According to PBE, a Sb-on-Te substitution in a sheet of InTeI (12.5% Sb) (remark: doubtful) has a net spin moment of the cell of 1 μB.

At the PBEsol level, a neutral Si vacancy in beta-Si3N4 (P63/m) (42-atom cell) (remark: doubtful: the moment doesn't fit the electron count, so bands are partly filled on this k-mesh) shows a net spin moment of the cell of 3.691 μB and a largest spin moment on one atom of 0.686 μB.

At the SCAN level, an As-on-S substitution in wurtzite MgS (4.17% As) shows a net spin moment of the cell of 1 μB and a largest spin moment on one atom of 0.326 μB.

According to PBE, an Y-on-Zr substitution (site 2 of 2) in ordered Hf0.25Zr0.75O2 (P-4m2) (1 in 12) (remark: doubtful) has a net spin moment of the cell of 0.954 μB.

According to mBJ, an I-on-Se substitution in Tl3VSe4 (I-43m) (1 in 16) has a net spin moment of the cell of 1 μB and a largest spin moment on one atom of 1.028 μB.

According to SCAN, a Se-on-Cl substitution (next to 1 Li) in Cs2LiInCl4 (P4mm) (1 in 16) has a net spin moment of the cell of 1 μB and a largest spin moment on one atom of 0.525 μB.

At the PBEsol level, a neutral Ga monovacancy in GaAlInN3 (P3m1) (24-atom cell) (remark: doubtful: the moment doesn't fit the electron count, so bands are partly filled on this k-mesh) shows a net spin moment of the cell of 1.476 μB and a largest spin moment on one atom of 0.142 μB.

At the rev-vdW-DF2 level, a neutral Ni-on-P antisite in NiPO3 (C2/m) (30-atom cell) (remark: not the ground state; doubtful: the moment doesn't fit the electron count, so bands are partly filled on this k-mesh) shows a net spin moment of the cell of 11.66 μB and a largest spin moment on one atom of 1.417 μB.

According to r²SCAN, a B-on-C substitution (site 2 of 6) in HfSi5C6 (Pm) (1 in 12) (remark: doubtful) has a net spin moment of the cell of 0.343 μB and a largest spin moment on one atom of 0.066 μB.

According to PBE, a Nb-on-Hf substitution (site 1 of 2) in ordered Zr0.25Hf0.75O2 (P-4m2) (1 in 6) (remark: doubtful: the moment doesn't fit the electron count, so bands are partly filled on this k-mesh) has a net spin moment of the cell of 0.875 μB and a largest spin moment on one atom of 0.635 μB.

According to LDA, a Fe-on-Mo substitution in 2H-MoTe2 (P63/mmc) (1 in 8) has a net spin moment of the cell of 2 μB and a largest spin moment on one atom of 2.201 μB.

At the optB88-vdW level, a neutral Pb monovacancy in antiperovskite Sr3PbO (Pm-3m) (40-atom cell) (remark: doubtful: a missing or small moment may come from starting with too little spin, or none) shows a net spin moment of the cell of 0.000 μB and a largest spin moment on one atom of 0.000 μB.

According to PBE, a Ga-on-Au substitution in MnAu2 (I4/mmm) (1 in 18) (remark: doubtful) has a net spin moment of the cell of 37.06 μB.

According to PBEsol, a Ga-on-Si substitution in α-cristobalite SiO2 (1 in 8) (remark: doubtful) has a net spin moment of the cell of 0.999 μB.

According to SCAN, a neutral As monovacancy (site 2 of 3) in Al6PAs3Sb2 (Pmm2) (24-atom cell) (remark: doubtful) has a net spin moment of the cell of 0.333 μB and a largest spin moment on one atom of 0.026 μB.

According to LDA, a neutral N monovacancy (site 1 of 6) in InGa2Al3N6 (P1) (24-atom cell) (remark: doubtful) has a net spin moment of the cell of 0.204 μB and a largest spin moment on one atom of 0.085 μB.